First-principles data

monoclinic HfO2 [#14], Cu-Zr pair (Cu_i–Zr_Hf), q = +1 / r²SCAN (remark: such values missed their lab check, which had only other elements) / ΔEB(Hf 4f) w.r.t. perfect bulk (initial-state approx., 1 atom, 3.1 Å from defect center) 0.30 eV / ΔEB(Hf 4f) w.r.t. perfect bulk (initial-state approx., 1 atom, 3.2 Å from defect center) 0.31 eV / ΔEB(Hf 4f) w.r.t. perfect bulk (initial-state approx., 1 atom, 3.3 Å from defect center) 0.13 eV / ΔEB(Hf 4f) w.r.t. perfect bulk (initial-state approx., 1 atom, 4.1 Å from defect center) 0.28 eV